Calculated properties

compound  case  theory  remark  result
bare Co(0001)  MoCl5 adsorbed on a full inhibitor layer of ethanol (bound by EtOH → C2H5O* + ½ H2; 5.4 per nm²), less one molecule per cell,, 1.47 nm² cell  r2SCAN+rVV10  the reference layer relaxed to a lower form  shortest distance from the molecule's Cl to the surface's Co 2.34 Å; shortest distance from the molecule's Mo to the surface's Co 2.42 Å; Mo height of the precursor above the pristine layer's top heavy atom -1.6 Å; Q_Bader(adsorbate) -1.69 e
native oxide of Co metal (wurtzite CoO(0001) model, 5.7 bridging OH groups per nm²)  MoCl5 adsorbed on a full inhibitor layer of 3-hexyne (bound by hexyne + H* → C6H11*; 2.8 per nm²), less one molecule per cell,, 1.40 nm² of surface per supercell  r2SCAN+rVV10  -  shortest distance from the molecule's Cl to the surface's Co 2.46 Å; shortest distance from the molecule's Mo to the surface's O 2.08 Å; Mo height of the precursor above the pristine layer's top heavy atom -2.0 Å; Q_Bader(adsorbate) -1.00 e